Calculated properties

[DFT (LDA)] trigonal NbMoS2Se2 (space group P3m1): volume = 18.7 Å³ per atom